[HSE06 on r2SCAN geometries] dimerized Si(100) (2×1) precovered with one H per dimer atom and loaded with an additional 0.8 HF per nm², recoil ejection of F from the surface, F knocked outward at 0° to the surface normal, no atom higher, 1 F-Si bond to the substrate, 1.18 nm² supercell at 0 K (remark: the same calculation in r2SCAN missed its lab check on differences between elements' cohesive energies): energy to remove a neutral F atom to infinity without relaxation = 5.86 eV
[r2SCAN] slab of Si₀.₅Ge₀.₅(100)-(2×1) with each dimer atom capped by a single H and HF subsequently added at an areal density of 1.6 nm⁻², recoil ejection of GeH2 from the surface, kick along the outward normal to the group GeH2 as a whole, which has 1 Ge-Ge and 1 Ge-Si bonds to the surface and whose Ge lies 1.34 Å below the highest atom, 1.22 nm² cell at 0 K (remark: not checked against measurements): neutral GeH₂ removal energy at frozen geometry = 4.33 eV
[HSE06 on r2SCAN geometries] rearranged form of amorphous SiO2 with OH, recoil ejection of H from the surface, H knocked outward at 0° to the surface normal, no atom higher, 1 H-O bond to the substrate, 1.45 nm² supercell at 0 K (remark: not checked against measurements; a learned potential made the glass): energy to remove a neutral H atom to infinity without relaxation = 5.52 eV